Calculated properties

Task: estimate the rev-vdW-DF2 result for Me-amd adsorbed on Ru(10-15) precovered with 23.6 B per nm² (1.69 nm² cell, Me-amd: N,N'-dimethylacetamidinate) (remark: the search may have missed a lower arrangement of the layer).
Answer: shortest N-B distance (adsorbate N, surface B) 1.51 Å, r_max(C–N), adsorbate-internal bonds 1.46 Å and d_C–C of the adsorbed species 1.50 Å